Task: estimate the B2GP-PLYP-D3(BJ)//ωB97X-D3(BJ) result for gaseous IrCl4⁺ (singlet, cation of: iridium tetrachloride).
Answer: electronic energy of the triplet relative to the singlet 0.46 eV